First-principles data

Within DD-PBE0 on HSE06 geometries, titanium-site chromium (Cr<sub>Ti</sub>) in rutile TiO<sub>2</sub> (charge -1, spin 3/2, about D2h symmetry, nucleus: Cr with 6 O at 1.98 to 2.00 Å, part of the defect and with the most spin) (remark: not checked against measurements) is found to have a ⁵³Cr quadrupole coupling constant of -2.96 MHz.